{"compound": "UCoSn(11-21) slab", "space_group": "P-62m, hexagonal", "method": "r2SCAN", "r²SCAN adsorption energy E_ads of molecularly adsorbed NH3 [eV]": -0.87}
{"compound": "Mn3Ga4", "space_group": "C2/m", "system": "(11-2) surface", "method": "r2SCAN", "r²SCAN adsorption energy E_ads of molecularly adsorbed NH3 [eV]": -0.98}
{"compound": "YPb2(10-10) slab", "space_group": "P6/mmm, hexagonal", "method": "r2SCAN", "r²SCAN adsorption energy E_ads of molecularly adsorbed NH3 [eV]": -0.19}
{"compound": "CoSn(0001) slab", "space_group": "P6/mmm, hexagonal", "method": "r2SCAN", "r²SCAN adsorption energy E_ads of molecularly adsorbed NH3 [eV]": -0.58}